Q: What does r2SCAN+rVV10 give for a two-dimensional crystal of CdMnCl4 [P2/m] (1L)?
A: The conduction band minimum below the vacuum level is 3.82 eV.

Q: What does PBEsol give for the (11-20) facet of HfNbCN [P-6m2] (film thickness 7.4 Å)?
A: The density of states within about 0.2 eV of the Fermi energy is 0.303 states/eV per atom.

Task: estimate the r2SCAN result for a neutral Zr vacancy in C15 ZrMo2 [Fd-3m] (in the molybdenum-rich limit, using a cell of 24 atoms).
Answer: formation enthalpy 5.33 eV

Task: estimate the vdW-DF-cx result for L10 NiPt [P4/mmm].
Answer: magnetization M 0.52 μB/atom
Experimentally, NiPt (disordered, Fm-3m) has a saturation moment per atom of 0.25 μB (disordered, vibrating sample magnetometer).

Q: What does PBEsol give for the (010) facet of SnS [Pnma] (film thickness 8.1 Å)?
A: The avg. NN distance r_NN is 2.553 Å, the height difference between the highest and lowest nuclei in the film is 5.899 Å and the minimum nearest-neighbour distance is 2.509 Å.

Q: What does PBEsol give for the (010) facet of ordered HfSi0.5Sn0.5 [P21/m] (film thickness 5.9 Å)?
A: The WF is 4.09 eV.

Q: What does r2SCAN give for substitutional Ga in α-Sn (sublattice concentration 1/32)?
A: The a is 6.537 Å, the mean dopant–neighbour distance over the 4 closest atoms is 2.667 Å and the change in average atomic volume is -1.407 %.

Q: What does LDA give for the (11-20) facet of PdTeSe [P3m1] (film thickness 3.9 Å)?
A: The conduction band minimum below the vacuum level is 4.24 eV.

Task: estimate the PBE result for the (100) facet of HfNi2Si2 [I4/mmm] (film thickness 3.7 Å).
Answer: density of states within about 0.2 eV of the Fermi energy 0.579 states/eV per atom

Task: estimate the HSE06 result for substitutional In on the Cd site (site 2 of 2) in Cd2MnS3 [P3m1] (5.56% In doping) (remark: not the ground state).
Answer: computed largest energy gap near the Fermi level 1.513 eV, total magnetization of the cell 46 μ_B and largest single-site spin moment (m_max) 4.510 μ_B

Q: What does PBEsol give for substitutional Sb on the Se site in wurtzite ZnSe (biaxial ε_∥ = +0.75% on (0001), doping level 1/18)?
A: The a is 4.009 Å, the cell parameter along the c axis is 6.577 Å, the mean dopant–neighbour distance over the 4 closest atoms is 2.561 Å and the change in average atomic volume is 1.036 %.

Q: What does PBE+D3(BJ) give for the (11-20) facet of In3P2As [P3m1] (film thickness 4.3 Å)?
A: The computed lowest direct band-gap energy E_dir is 2.074 eV.

Q: What does PBEsol give for MnFeNi2 [I-4m2] (remark: not the ground state)?
A: The a is 3.496 Å, the cell parameter along the c axis is 7.359 Å, the crystallographic density D_x is 8.425 g/cm³, the avg. NN distance r_NN is 2.472 Å and the minimum nearest-neighbour distance is 2.472 Å.

Task: estimate the PBEsol result for LiCo3O6 [C2/m].
Answer: a 4.817 Å, unit cell dimension b 8.315 Å and cell parameter along the c axis 5.100 Å

Q: What does r2SCAN give for K2PtCl6-type Rb2WCl6?
A: The density of states within about 0.4 eV of the Fermi energy is 0.835 states/eV per atom.

Q: What does MACE-MPA-0 (machine-learned potential) give for ZrSnGeSi3N8 [Pm]?
A: The K_0 is 110 GPa.

Task: estimate the HSE06@PBE result for the (010) surface of GaAlN2 [Cm] (6.3 Å film).
Answer: ionization potential (IP) 6.75 eV

Task: estimate the MACE-MPA-0 (machine-learned potential) result for the (110) facet of tetrataenite (NiFe) (film thickness 7.0 Å).
Answer: surface energy σ 2.57 J/m2

Task: estimate the HSE06@PBE result for the (10-10) facet of MgS [P63mc] (film thickness 3.5 Å).
Answer: computed energy gap 2.08 eV

Q: What does PBEsol give for zinc-blende GaBi?
A: The density of states within about 0.4 eV of the Fermi energy is 0.108 states/eV per atom.

Task: estimate the HSEsol result for the (010) facet of ordered YSc0.5Ga0.5N2 [Cm] (film thickness 8.1 Å).
Answer: computed lowest direct band-gap energy E_dir 1.441 eV

Task: estimate the PBE result for the (111) facet of fcc Ti (film thickness 4.7 Å).
Answer: surface energy σ 1.78 J/m2
Measurements on Ti (P63/mmc) find a mean surface energy of 1.7 J/m².

Task: estimate the AM05 result for a sheet of Mo3Se5S (remark: doubtful: it includes the strain energy of another functional's geometry).
Answer: mixing energy relative to isostructural MoSe2 and MoS2 sheets 0.062 meV per atom

Task: estimate the PBEsol result for a sheet of Sb2TeSe2.
Answer: ionization potential (IP) 5.03 eV